First-principles data

KCaP (P4/nmm, no. 129); GGA-PBE; formation energy per atom: -0.8 eV/atom
Lu3AlO6 (Cmc2_1, no. 36); r²SCAN; formation energy per atom: -3.7 eV/atom
PdGa2S4 (P2_1/c, no. 14); r2SCAN+rVV10; formation energy per atom: -0.7 eV/atom
PdI2Br2 (Cmmm, no. 65); rev-vdW-DF2; formation energy per atom: -0.1 eV/atom
LaAg3O4 (Pm-3n); r²SCAN; formation energy per atom: -1.2 eV/atom
Co2IrPd2 (I4/mmm, no. 139); r²SCAN; formation energy per atom: 0.0 eV/atom
CaFeTc2O6 (P42/nmc); r2SCAN+U; formation energy per atom: -2.1 eV/atom
MnWF5 (Cm, no. 8); r2SCAN+U; formation energy per atom: -2.6 eV/atom
TaOsBe (P-62m); r²SCAN; formation energy per atom: -0.2 eV/atom
LiMnTe2 (P3m1, no. 156); r2SCAN+rVV10; formation energy per atom: -0.5 eV/atom
Li2BaSi2O6 (P2_1, no. 4); r²SCAN; formation energy per atom: -2.9 eV/atom
Si5P4H10 (P1, no. 1); r²SCAN; formation energy per atom: 0.0 eV/atom
CsNaV2O6 (I4/m); r²SCAN; formation energy per atom: -2.5 eV/atom
Ni4Fe4Ge3O16 (Pm, no. 6); r²SCAN; formation energy per atom: -1.6 eV/atom
CeRh2Si (Cmcm, no. 63); r²SCAN; formation energy per atom: -1.1 eV/atom
MnGeO2(OH)2 (Fdd2, no. 43); r2SCAN+U; formation energy per atom: -1.6 eV/atom